First-principles data

PBEsol on HSE06 geometries gives Ca on Al's site next to a vacancy of O in α-Al2O3 (R-3c) (charge +2, spin 1/2, about C1 symmetry, nucleus: Al with 6 O at 1.85 to 1.95 Å, 1.94 Å from the atom with the most spin) (remark: the isotropic part lacks core polarization) a ²⁷Al isotropic hyperfine coupling constant of -12.9 MHz and a ²⁷Al anisotropic hyperfine constant b (A∥ = a + 2b) of 0.64 MHz.
r2SCAN on HSE06 geometries predicts that a hafnium-on-aluminum substitution in wurtzite AlN (charge -1, spin 1, about Cs symmetry, nucleus: Al with 4 N at 1.90 to 1.94 Å, 2.9 Å from the atom with the most spin, mean of 2 alike) (remark: the ground state is unsure; the isotropic part lacks core polarization) has a ²⁷Al isotropic hyperfine coupling constant of 9.68 MHz and a ²⁷Al anisotropic hyperfine constant b (A∥ = a + 2b) of 4.91 MHz.